Calculated properties

Within B3LYP-D4/C-PCM, NH3-assisted hydrolysis of the Si–C bond in Si(OSiH3)3-CH3 (a low-k organosilicate cluster model) in aqueous solution (3 extra explicit H2O, [etchant] = 1 M, associative pathway) (remark: this method missed its lab check) is found to have a ΔG(lower → upper point) at T = 25 °C using the barrier-determining pair from ωB97M-V of 190.1 kJ/mol.
the aqueous cleavage of the B-N bond of B(NH2)(OH)-NHB(NH2)2 (a cluster model of boron nitride) by acid hydrolysis with H3O⁺ (3 further explicit waters, etchant at 1 mol/L, associative path) was studied in B3LYP-D4/C-PCM (remark: this method missed its lab check; probably overstates the barrier, as another protonated group would leave first), where its ΔG(lower → upper point) at T = 25 °C using the barrier-determining pair from ωB97M-V equals 43.4 kJ/mol.
Within B3LYP-D4/C-PCM, the aqueous cleavage of the Si-N bond of Si(NHSiH3)3-NH2 (a cluster model of silicon nitride) by water (helped by NH4⁺) (3 further explicit waters, etchant at 1 mol/L, associative path) (remark: this method missed its lab check; the vibrations don't confirm a saddle; ωB97M-V's Si-N barriers are far below those from measured etch rates) is found to have a ΔG(lower → upper point) at T = 25 °C using the barrier-determining pair from ωB97M-V of 63.1 kJ/mol.
Within B3LYP-D4/C-PCM, the aqueous cleavage of the Si-Si bond of Si(SiH3)2(OH)-SiH3 (a cluster model of silicon) by water (helped by ethylenediamine) (3 further explicit waters, etchant at 1 mol/L, associative path) (remark: this method missed its lab check) is found to have a ΔG(lower → upper point) at T = 25 °C using the barrier-determining pair from ωB97M-V of 51.5 kJ/mol.
the aqueous cleavage of the Ti-N bond of Ti(OOH)(OH)2-NHTi(OH)3 (a cluster model of titanium nitride in peroxide) by H2O2 (keeping its O-O bond) (3 further explicit waters, etchant at 1 mol/L, a path on which the metal first binds the new group) was studied in B3LYP-D4/C-PCM (remark: this method missed its lab check; the metal has fewer neighbors than in many solids, so may react far more easily than its film; the metal may hold too few waters; ωB97M-V's barriers on metals are below measured ones; forms with a further bridge, which can be much lower, were left out), where its ΔG(lower → upper point) at T = 25 °C using the barrier-determining pair from ωB97M-V equals 43.6 kJ/mol.
Within B3LYP-D4/C-PCM, hydrolytic cleavage of the silicon–oxygen bond of the SiO2 model compound Si(OH)3-OSi(OH)3 by H3O⁺ in aqueous acid (1 further explicit water, etchant at 1 mol/L, associative path) (remark: this method missed its lab check; with so few waters the separated reactants lie too high, so the etchant seems too reactive) is found to have a ΔG(lower → upper point) at T = 25 °C using the barrier-determining pair from ωB97M-V of 92.7 kJ/mol.
Within B3LYP-D4/C-PCM, the aqueous cleavage of the Si-O bond of Si(OSi(OH)3)2(OH)-OSi(OH)3 (a cluster model of SiO2) by HF (3 extra explicit H2O, [etchant] = 1 M, associative pathway) (remark: this method missed its lab check) is found to have a ΔG(lower → upper point) at T = 25 °C using the barrier-determining pair from ωB97M-V of 50.6 kJ/mol.
Within B3LYP-D4/C-PCM, the cleavage of the Si–O bond by aqueous OH⁻ in the Si(OH)3-OSi(OH)F2 cluster model of SiO2 (3 extra explicit H2O, [etchant] = 1 M, associative pathway) (remark: this method missed its lab check) is found to have a ΔG(lower → upper point) at T = 25 °C using the barrier-determining pair from ωB97M-V of 78.5 kJ/mol.
Within B3LYP-D4/C-PCM, aqueous Si–Si bond cleavage in Si(SiH3)2(OH)-SiH3 (a cluster model of silicon) by H2O with the assistance of H3PO4 (3 additional explicit water molecules, 1 M etchant, direct pathway without adduct formation) (remark: this method missed its lab check) is found to have a ΔG(lower → upper point) at T = 25 °C using the barrier-determining pair from ωB97M-V of 125.0 kJ/mol.
the Ge-Ge bond-breaking attack of OH⁻(aq) on the Ge(GeH3)3-GeH3 cluster model of germanium (3 additional explicit water molecules, 1 M etchant, direct pathway without adduct formation) was studied in B3LYP-D4/C-PCM (remark: this method missed its lab check; ωB97M-V's barriers for Ge and SiGe are far above those from measured etch rates), where its ΔG(lower → upper point) at T = 25 °C using the barrier-determining pair from ωB97M-V equals 121.0 kJ/mol.
the aqueous cleavage of the Si-O bond of Si(OH)F2-OSiH3 (a cluster model of SiO2) by water (helped by H2SO4) (3 further explicit waters, etchant at 1 mol/L, its parts already together, associative path) was studied in B3LYP-D4/C-PCM (remark: this method missed its lab check), where its ΔG(lower → upper point) at T = 25 °C using the barrier-determining pair from ωB97M-V equals 48.5 kJ/mol.
Within B3LYP-D4/C-PCM, the reaction of PO(OH)2-OSi(OH)3 (phosphosilicate glass model cluster) with HF2⁻ in water to break the P–O bond (3 extra explicit H2O, [etchant] = 1 M, associative pathway) (remark: this method missed its lab check) is found to have a ΔG(lower → upper point) at T = 25 °C using the barrier-determining pair from ωB97M-V of 120.3 kJ/mol.
the aqueous cleavage of the In-P bond of InCl2(H2O)-PH2 (a cluster model of InP) by HF (3 further explicit waters, etchant at 1 mol/L, a path on which the metal first binds the new group) was studied in B3LYP-D4/C-PCM (remark: this method missed its lab check; the metal has fewer neighbors than in many solids, so may react far more easily than its film; the metal may hold too few waters; ωB97M-V's barriers on metals are below measured ones), where its ΔG(lower → upper point) at T = 25 °C using the barrier-determining pair from ωB97M-V equals 51.2 kJ/mol.
Within B3LYP-D4/C-PCM, the cleavage of the Ge–Ge bond in GeH2(GeH3)-GeH3 (Ge cluster model) by F⁻ in aqueous solution (3 additional explicit water molecules, 1 M etchant, direct pathway without adduct formation) (remark: this method missed its lab check; ωB97M-V's barriers for Ge and SiGe are far above those from measured etch rates) is found to have a ΔG(lower → upper point) at T = 25 °C using the barrier-determining pair from ωB97M-V of 166.3 kJ/mol.
Within B3LYP-D4/C-PCM, the cleavage of the Si–Ge bond by aqueous F⁻ in the SiH(SiH3)2-GeH3 cluster model of SiGe (3 extra explicit H2O, [etchant] = 1 M, associative pathway) (remark: this method missed its lab check; ωB97M-V's barriers for Ge and SiGe are far above those from measured etch rates) is found to have a ΔG(lower → upper point) at T = 25 °C using the barrier-determining pair from ωB97M-V of 113.0 kJ/mol.
the aqueous cleavage of the Ge-O bond of Ge(OH)3-OGeH3 (a cluster model of GeO2) by H2O2 (keeping its O-O bond) (3 further explicit waters, etchant at 1 mol/L, associative path) was studied in B3LYP-D4/C-PCM (remark: this method missed its lab check), where its ΔG(lower → upper point) at T = 25 °C using the barrier-determining pair from ωB97M-V equals 50.5 kJ/mol.